Simulation summary

hydroxylated monoclinic ZrO2(-111), with 4.5 bridging OH per nm², surface Zr atom (bonded to 6 O, and to N of the adsorbate; 1.3 Å below the adsorbate-free surface's top heavy atom) beside the adsorbed product of the step O-H* + O-Zr(C5H5)(NMe2)2* → (O)2Zr(C5H5)(NMe2)* + HNMe2 (earlier: ZrCp(NMe2)3 binds at O-H and loses NMe2 as HNMe2), coverage 0.75 per nm²; PBEsol ΔSCF on r2SCAN+rVV10 geometries (remark: its lab check passed, but had no case like this; its calibration, in a metal, may not carry over; the product may have lower forms; less sure for a transition metal in a compound); Zr 3d5/2 core ionization energy (relative to the vacuum level of the surface with no adsorbate, calibrated using one experimental peak): 185.77 eV